First-principles data

Compound & System & Theory & Remark & Result \\
\hline
bare Cu(111) & reaction C4H9S* → C4H8S + H* at a full inhibitor layer of diethyl sulfide (bound by Et2S → C4H9S* + ½ H2; 2.7 per nm²), 1.48 nm² cell & r2SCAN+rVV10 & - & Bader partial charge on the reacting S atom in the transition-state structure 0.03 e; Bader partial charge on the reacting H atom in the transition-state structure -0.15 e \\
clean (110) surface of tungsten & tetrakis(dimethylamido)hafnium adsorbed on a full inhibitor layer of diethyl disulfide (bound by Et2S2 → 2 C2H5S*; 2.7 per nm²), less one molecule per cell,, 1.48 nm² cell & r2SCAN+rVV10 & not checked against measurements & ΔE_ads for the molecularly adsorbed state (negative = stable) -0.91 eV \\
amorphous SiO2 surface with an OH density of 4.1 nm⁻² & reaction O-H* + Ir(MeCp)(chd) → O-Ir(chd)* + MeCpH (Ir(MeCp)(chd) = (1,3-cyclohexadiene)(methylcyclopentadienyl)iridium), 1.45 nm² cell & HSE06-D3(BJ)//r2SCAN+rVV10 & not checked against measurements; one patch of a glass that a learned potential made; the slab has a lower form & ΔE_rxn (separated reactants → adsorbed products) -0.33 eV; E(separated products) − E(separated reactants) 1.08 eV; by-product desorption energy 1.42 eV \\
amorphous Al2O3 surface with an OH density of 7.2 nm⁻² & H2 adsorbed on a full inhibitor layer of 2,2,6,6-tetramethyl-3,5-heptanedione (enol) (bound by Hthd + OH* → C11H19O2* + H2O; 1.8 per nm²), 1.11 nm² cell & HSE06-D3(BJ)//r2SCAN+rVV10 & r2SCAN+rVV10 missed its lab check on layers' densities and losses; one patch of a glass that a learned potential made; the slab has a lower form & ΔE_ads for the molecularly adsorbed state (negative = stable) -0.10 eV \\
W native oxide, modeled as a-WO3 with 4.1 OH/nm² & reaction [C2H5O]* + MoCl5 → Cl* + [C2H5O]MoCl4 at a full inhibitor layer of ethanol (bound by EtOH + OH* → C2H5O* + H2O; 3.4 per nm²), less one molecule per cell,, 1.46 nm² cell & r2SCAN+rVV10 & an unconfirmed saddle; one patch of a glass that a learned potential made & Bader partial charge on the reacting W atom in the transition-state structure 3.11 e; Bader partial charge on the reacting O atom in the transition-state structure -1.12 e; Bader partial charge on the reacting Mo atom in the transition-state structure 2.13 e; Bader partial charge on the reacting Cl atom in the transition-state structure -0.51 e \\
bare (100) face of TiN & inhibitor layer of (dimethylamino)dimethyl(3,3,3-trifluoropropyl)silane (bound by SiMe2(C2H4CF3)(NMe2) → SiC7H15NF3* + ½ H2), 1.78 nm² cell & r2SCAN+rVV10 & this method missed its lab check on layers' densities and losses; this layer may not form & saturation uptake per unit area, until sites run out or further molecules gain over 0.5 eV less than the first 1.7 molecules per nm² \\
clean (110) surface of molybdenum & reaction InCp → C5H4In* + H* (by C-H scission; InCp = (cyclopentadienyl)indium) at a full inhibitor layer of (dimethylamino)trimethylsilane (bound by SiMe3(NMe2) → SiC5H14N* + ½ H2; 2.0 per nm²), 1.54 nm² cell & optB88-vdW//r2SCAN+rVV10 & not checked against measurements; the inhibitors move aside, over an unknown barrier & ΔE_rxn (separated reactants → adsorbed products) -1.54 eV \\
clean (0001) surface of ruthenium & reaction [C7H7N]H* + Ru(EtCp)2 → [C7H7N]Ru(EtCp)* + EtCpH (Ru(EtCp)2 = bis(ethylcyclopentadienyl)ruthenium) at a full inhibitor layer of p-toluidine (bound by toluidine → C7H8N* + ½ H2; 1.9 per nm²), 1.57 nm² cell, gas at 10 Pa & transition-state theory on r2SCAN+rVV10 & not checked against measurements; with estimated vibrations & base-10 logarithm of the Arrhenius A factor for reaction from the adsorbed precursor state in s⁻¹ at 250 °C 12.8; common logarithm of the forward reaction rate coefficient (per second, from the adsorbed state) at 250 °C -14.1 \\
amorphous Si3N4 with 4.3 NH2 and 4.3 NH per nm², carrying the product of CoCp(CO)2 → Co(C5H5)(CO)* + CO & reaction Co(C5H5)(CO)* + H2 → Co(C5H5)(CO)(H2) (which leaves the surface, with the co-reactant's H-H bond parted), 1.16 nm² cell, gas at 10 Pa & transition-state theory on optB88-vdW//r2SCAN+rVV10 & not checked against measurements; a lower path may exist; a spin crossing wasn't calculated; a structure isn't fully relaxed; its edge-sharing tetrahedra may be unusually reactive; its electronic state is in doubt; one patch of a glass that a learned potential made; the precursor's own reaction is doubtful; the slab has a lower form & Arrhenius activation energy at 250 °C, relative to the adsorbed state 1.11 eV; common logarithm of the forward reaction rate coefficient (per second, from the adsorbed state) at 250 °C 2.1; log10(k_rev/s⁻¹) at 250 °C 3.6; log10 of the reactive sticking coefficient at 250 °C -11.0 \\
hydroxylated monoclinic ZrO2(-111), with 4.5 bridging OH per nm², carrying the product of O-H* + Mo(NtBu)2(NMe2)2 → O-Mo(NtBu)2(NMe2)* + HNMe2 & reaction Mo(NtBu)2(NMe2)* + H2 → MoH(NtBu)2* + HNMe2, 1.33 nm² cell & r2SCAN+rVV10 & - & dTS(H–N) of the bond formed in the reaction 1.44 angstrom; dTS(Mo–H) of the bond formed in the reaction 1.88 angstrom; transition-state distance of the cleaved H-H bond 0.92 angstrom; Zr–N separation at the saddle point for the bond that breaks 2.46 angstrom; Mo–N separation at the saddle point for the bond that breaks 2.57 angstrom; lower limit of the transition-state imaginary frequency 761 cm-1 \\
amorphous MoO3 with 4.1 × 10¹⁴ OH/cm² (model of Mo native oxide) & tricarbonyl(trimethylenemethane)ruthenium adsorbed on a full inhibitor layer of aniline (bound by aniline + OH* → C6H6N* + H2O; 2.7 per nm²), 1.46 nm² cell & transition-state theory on rev-vdW-DF2//r2SCAN+rVV10 & not checked against measurements; one patch of a glass that a learned potential made; with estimated vibrations & Arrhenius parameter Ea of molecular desorption at 250 °C 0.58 eV; log10 k_des (k_des in s⁻¹) for desorption of the intact molecule at 150 °C 10.6; log10 k_des (k_des in s⁻¹) for desorption of the intact molecule at 250 °C 12.0; log10 k_des (k_des in s⁻¹) for desorption of the intact molecule at 350 °C 12.9 \\
amorphous HfO2 surface with an OH density of 6.7 nm⁻² & reaction [C2H5O]* + Hf(MeCp)2Me(OMe) → Me* + [C2H5O]Hf(MeCp)2(OMe) (Hf(MeCp)2Me(OMe) = methoxo(methyl)bis(methylcyclopentadienyl)hafnium) at a full inhibitor layer of ethanol (bound by EtOH + OH* → C2H5O* + H2O; 5.9 per nm²), less one molecule per cell,, 1.19 nm² cell, gas at 10 Pa & transition-state theory on rev-vdW-DF2//r2SCAN+rVV10 & not checked against measurements; from a constrained structure, not a true saddle; one patch of a glass that a learned potential made; with estimated vibrations & common logarithm of the forward reaction rate coefficient (per second, from the adsorbed state) at 250 °C -18.1 \\